First-principles data

* ordered Nb2.5Ta0.5Sn (space group P-4m2, #115): r²SCAN calculated density 9.836 g/cm3, ⟨d_NN⟩ 2.684 Å, cell parameter a 5.264 Å, c 5.378 Å, average of the 14 shortest interatomic distances from the Ta site 3.066 Å
* LaNbSe4 (space group I4_1/a, #88): r²SCAN calculated density 5.271 g/cm3, ⟨d_NN⟩ 2.529 Å, cell parameter a 6.734 Å, c 15.22 Å, mean distance between the Se site and its first-shell neighbors 2.414 Å
* MgZn2Se3 (space group P31m, #157): r²SCAN calculated density 4.535 g/cm3, ⟨d_NN⟩ 2.470 Å, cell parameter a 7.051 Å, c 6.667 Å, average of the 4 shortest interatomic distances from the Se site 2.496 Å
* Ni2As (space group Fm-3m, #225): r²SCAN calculated density 8.022 g/cm3, ⟨d_NN⟩ 2.347 Å, cell parameter a 5.420 Å, average of the 4 shortest interatomic distances from the Ni site 2.347 Å
* LiBa2CuBi2 (space group P-6m2, #187): r²SCAN calculated density 6.610 g/cm3, ⟨d_NN⟩ 3.077 Å, cell parameter a 4.837 Å, c 9.459 Å, average of the 3 shortest interatomic distances from the Bi site 2.793 Å
* CoPtNi2N (space group P4/mmm, #123): PBEsol (remark: not the ground state) calculated density 12.14 g/cm3, ⟨d_NN⟩ 2.020 Å, cell parameter a 3.789 Å, c 3.673 Å, average of the 2 shortest interatomic distances from the Co site 1.836 Å
* Pb2NH (space group P-3m1, #164): r²SCAN calculated density 10.11 g/cm3, ⟨d_NN⟩ 2.569 Å, cell parameter a 3.571 Å, c 6.389 Å, average of the 6 shortest interatomic distances from the Pb site 2.610 Å
* SrSiF6 (space group R-3, #148): r²SCAN calculated density 3.481 g/cm3, ⟨d_NN⟩ 1.788 Å, cell parameter a 5.161 Å, c 14.25 Å, average of the 6 shortest interatomic distances from the Sr site 2.450 Å